Calculated properties

r2SCAN run on amorphous InGaZnO4 cooled from the melt at 3 K/ps, O atom (bonded to 1 In, 1 Ga and 2 Zn at 1.95 to 2.22 Å), undefected host, quenched structure no. 3 (remark: such values missed their lab check; a learned potential made the glass) finished: C_Q(¹⁷O) = 3.35 MHz, electric-field-gradient (EFG) asymmetry η = 0.43
LAK on r²SCAN geometries run on amorphous oxide of In and Ga in the atomic ratio 1:1, O atom (bonded to 3 In; 2.68 Å from the defect) at an O vacancy holding one H (charge +1; as H on metal; the missing O was bonded to 4 In; nearest metals In at 2.2 Å, In at 2.3 Å, In at 2.4 Å, In at 2.5 Å and In at 3.7 Å) (remark: such values missed their lab check; a learned potential made the glass) finished: C_Q(¹⁷O) = 4.13 MHz
r2SCAN run on amorphous In-Ga-Zn-O (In:Ga:Zn = 5:1:3), O atom (bonded to 1 Ga and 2 Zn; 3.87 Å from the defect) at interstitial H (charge +1; as a hydroxyl; nearest metals Zn at 2.3 Å, In at 2.6 Å, In at 2.7 Å, In at 2.7 Å and Zn at 3.0 Å) (remark: such values missed their lab check; a learned potential made the glass) finished: C_Q(¹⁷O) = 4.56 MHz, electric-field-gradient (EFG) asymmetry η = 0.66
HSE06 on r²SCAN geometries run on amorphous oxide of In and Zn in the atomic ratio 1:5, O atom (bonded to 1 In and 3 Zn; 3.78 Å from the defect) at an O vacancy holding two H (charge +2; as one H on metal and a hydroxyl; the missing O was bonded to 1 In and 3 Zn; nearest metals Zn at 1.9 Å, Zn at 2.2 Å, In at 2.3 Å, Zn at 2.8 Å and Zn at 3.1 Å) (remark: such values missed their lab check; a learned potential made the glass) finished: C_Q(¹⁷O) = -2.80 MHz
HSE06 on r²SCAN geometries run on amorphous In-Ga-Zn-O (In:Ga:Zn = 2:3:1), O atom (bonded to 2 In and 1 Ga; 2.26 Å from the defect) at an O vacancy (charge +2; the missing O was bonded to 2 In, 1 Ga and 1 Zn; nearest metals Ga at 1.7 Å, Zn at 2.1 Å, In at 2.4 Å, In at 2.5 Å and In at 3.5 Å) (remark: such values missed their lab check; a learned potential made the glass; includes a lasting rearrangement of the glass) finished: C_Q(¹⁷O) = 6.05 MHz
LAK on r²SCAN geometries run on amorphous oxide of In and Ga in the atomic ratio 1:5, O atom (bonded to 1 In and 2 Ga at 1.79 to 2.16 Å), undefected host, quenched structure no. 1 (remark: such values missed their lab check; a learned potential made the glass) finished: C_Q(¹⁷O) = 4.81 MHz
HSE06 on r²SCAN geometries run on amorphous oxide of In and Zn in the atomic ratio 1:2, O atom (bonded to 2 In and 3 Zn; 3.34 Å from the defect) at an O vacancy (charge +2; the missing O was bonded to 3 In and 2 Zn; nearest metals Zn at 2.2 Å, In at 2.4 Å, In at 2.4 Å, Zn at 2.4 Å and In at 2.6 Å) (remark: such values missed their lab check; a learned potential made the glass) finished: C_Q(¹⁷O) = 2.32 MHz
LAK on r²SCAN geometries run on amorphous In2O3, O atom (bonded to 3 In; 3.84 Å from the defect) at interstitial H (charge -1; as H on metal; nearest metals In at 2.0 Å, In at 2.0 Å, In at 2.6 Å, In at 2.8 Å and In at 3.4 Å) (remark: such values missed their lab check; a learned potential made the glass; usually not the lowest form at this charge) finished: C_Q(¹⁷O) = 4.47 MHz
r²SCAN with semicore states run on amorphous In-Ga-Zn-O (In:Ga:Zn = 3:1:2), O atom (bonded to 3 In and 1 Zn at 2.00 to 2.19 Å), undefected host, quenched structure no. 3 (remark: such values missed their lab check; a learned potential made the glass) finished: C_Q(¹⁷O) = -1.58 MHz
r2SCAN run on amorphous In-Ga-Zn-O (In:Ga:Zn = 5:1:6), O atom (bonded to 1 In and 2 Zn; 3.03 Å from the defect) at an O vacancy (charge +2; the missing O was bonded to 3 In and 1 Zn; nearest metals In at 2.4 Å, In at 2.5 Å, Zn at 2.7 Å, In at 2.9 Å and Zn at 3.1 Å) (remark: such values missed their lab check; a learned potential made the glass; the sign means little, as η is near 1) finished: C_Q(¹⁷O) = -3.65 MHz, electric-field-gradient (EFG) asymmetry η = 0.98
r2SCAN run on amorphous In-Ga-Zn-O (In:Ga:Zn = 3:2:1), O atom (bonded to 3 In and 1 Zn; 2.74 Å from the defect) at interstitial H (charge -1; as a hydroxyl; nearest metals Ga at 2.4 Å, Zn at 2.6 Å, In at 2.7 Å, Ga at 2.8 Å and In at 2.9 Å) (remark: such values missed their lab check; a learned potential made the glass; it may ionize in a larger cell; metals trap two of the electrons, and in HSE06 such forms are almost never as stable as charge +1) finished: C_Q(¹⁷O) = 1.32 MHz, electric-field-gradient (EFG) asymmetry η = 0.56
HSE06 on r²SCAN geometries run on amorphous oxide of In and Ga in the atomic ratio 2:1, O atom (bonded to 4 In at 2.12 to 2.33 Å), undefected host, quenched structure no. 1 (remark: such values missed their lab check; a learned potential made the glass; the sign means little, as η is near 1) finished: C_Q(¹⁷O) = -1.64 MHz